First-principles data

Q: What does DD-r2SCAN give for the As_{Si}-C_{O} complex in quartz (silicon dioxide) (#154) (spin magnetic moments of 0 and 1 μB in charge states -1 and -2, respectively, metastable in charge state -1) (remark: it has rearranged away from the named sites; one charge is never the lowest (negative U); the pair isn't bound at some charges)?
A: The (-/2-) level relative to the valence band maximum is 8.97 eV and the (-/2-) level's depth below the conduction band minimum is 1.61 eV.